{"formula": "TaSnSe4", "sg": "P-3m1", "case": "neutral Se vacancy (next to 3 Ta), 24-atom cell", "xc": "optB88-vdW", "density of states within about 0.4 eV of the Fermi level [states/eV per atom]": 0.277}
{"formula": "rock-salt ScS", "sg": "Fm-3m", "case": "(110) surface, 9.1 Å film", "xc": "DFT-PBEsol", "density of states within about 0.2 eV of the Fermi level [states/eV per atom]": 0.713}
{"formula": "tetragonal ThAgPO", "sg": "P4/nmm", "case": "Va_{Th}^0, 32-atom cell", "xc": "DFT (r2SCAN)", "density of states within about 0.4 eV of the Fermi level [states/eV per atom]": 0.350}
{"formula": "AuCu3-type ScPd3", "xc": "WC", "density of states within about 0.2 eV of the Fermi level [states/eV per atom]": 0.663, "mean Fermi velocity [10⁵ m/s]": 3.687}
{"formula": "anatase HfO2", "case": "Hf_{i}^0, 30-atom cell, O-rich", "xc": "DFT-PBEsol", "remark": "doubtful: it includes the strain energy of another functional's geometry", "defect formation energy [eV]": 14.50}
{"formula": "monoclinic Ga2Al3NP4", "sg": "Cm", "case": "(010) face, 3.7 Å film", "xc": "HSE06@PBE", "computed band gap [eV]": 3.12}
{"formula": "monoclinic ordered Ga0.875Al0.125Sb0.25P0.125As0.625", "sg": "Pm", "xc": "PET-MAD-S 1.6 (machine-learned potential)", "volume [Å³ per atom]": 23.9}
{"formula": "wolframite-type MnMoO4", "xc": "DFT-PBEsol", "largest spin moment on one atom [μB]": 3.625}
{"formula": "Pd2GeSi", "sg": "Pmn21", "case": "(100) surface, 3.5 Å film", "xc": "DFT (LDA)", "remark": "doubtful: it includes the strain energy of another functional's geometry", "surface energy [J/m²]": 1.41}
{"formula": "PbSnSeS", "case": "nanosheet", "xc": "HSE06@PBE", "remark": "doubtful", "ionization potential [eV]": 4.20}
{"formula": "HfSeTe", "sg": "P3m1", "case": "sheet, 1 layer", "xc": "PBE+D3(BJ)", "density of states at the Fermi level [states/eV per atom]": 0.266}
{"formula": "Pt2Mo-type VNi2", "sg": "Immm", "case": "(001) surface, 11.3 Å film", "xc": "DFT (r2SCAN)", "density of states within about 0.2 eV of the Fermi level [states/eV per atom]": 1.168}
{"formula": "CsCl-type ThAs", "xc": "DFT (r2SCAN)", "bulk modulus [GPa]": 101, "measured": "ThAs (phase not stated): bulk modulus = 118 GPa"}
{"formula": "monoclinic ordered Al0.5In0.5GaCuO4", "sg": "Pm", "xc": "DFT (r2SCAN)", "remark": "doubtful: it includes the strain energy of another functional's geometry", "energy of formation [eV per atom]": -1.77}
{"formula": "CsCl-type LiAg", "sg": "Pm-3m", "xc": "DFT-PBEsol", "density of states within about 0.2 eV of the Fermi level [states/eV per atom]": 0.295, "mean Fermi velocity [10⁵ m/s]": 10.11}
{"formula": "orthorhombic KCNS", "case": "(010) face, 6.6 Å film", "xc": "DFT-PBEsol", "surface energy [J/m²]": 0.16}
{"formula": "HfVN2", "sg": "P-6m2", "case": "neutral V vacancy, 32-atom cell, from the pure elements", "xc": "DFT (r2SCAN)", "remark": "doubtful: the cells may be in different spin or electronic states, so their differences needn't come from the stated change", "defect formation energy [eV]": -0.43}
{"formula": "rhombohedral ordered Sc0.5In0.5N", "sg": "R-3m", "case": "Va_{Sc}^0, under +2% of biaxial strain in the (0001) plane ({111} on the underlying cubic axes), 28-atom cell, from the pure elements", "xc": "DFT-PBE", "defect formation energy [eV]": 8.42}
{"formula": "AlSb", "xc": "r2SCAN+rVV10", "computed band gap [eV]": 1.43, "measured": "band gap = 1.58 eV (indirect)"}
{"formula": "monoclinic ordered Al0.25Ga0.75P0.25As0.5Sb0.25", "sg": "Cm", "xc": "GFN1-xTB (tight binding)", "bulk modulus [GPa]": 61}
{"formula": "cubic MnW", "sg": "Pm-3m", "xc": "DFT-PBE", "density of states within about 0.4 eV of the Fermi level [states/eV per atom]": 1.255, "spin polarisation near the Fermi level [%]": 34.98, "largest spin moment on one atom [μB]": 0.406}
{"formula": "BiSb3Te6", "sg": "Cm", "case": "sheet, 2 layers", "xc": "hybrid DFT (HSE06)", "ionization potential [eV]": 4.88}
{"formula": "rhombohedral ordered GaP0.5As0.5", "sg": "R3m", "case": "(11-20) face, 9.7 Å film", "xc": "HSE06+D3(BJ)-ATM", "computed smallest direct gap [eV]": 1.902, "measured": "GaP0.5As0.5 (alloy, F-43m): smallest direct gap = 2.04 eV (polycrystal, 1e+17 carriers per cm³, 300 K, electroreflectance)"}
{"formula": "trigonal MgSiN2", "sg": "P3m1", "case": "Va_{Si}^0, 36-atom cell", "xc": "DFT-PBEsol", "remark": "doubtful: the result may have an error that comes from the set-up or the analysis", "mean outward shift of the defect site's first shell of neighbours [Å]": -0.151}